At the r²SCAN level, filled skutterudite CeFe4P12 (Im-3) shows a band-gap shift per unit pressure of 9.9 meV/GPa, a calculated volume deformation potential of the band gap aV of -1.67 eV, a calculated rate of change of the minimum vertical gap with the natural logarithm of volume of -2.24 eV and an incompressibility K of 169 GPa. Experimentally, CeFe4P12 (Im-3) has a bulk modulus of 162 GPa (filled skutterudite, high-pressure X-ray diffraction).